Computed values

La4GaTe3 (P2/c) by r2SCAN+rVV10 => formation enthalpy -1.57 eV atom⁻¹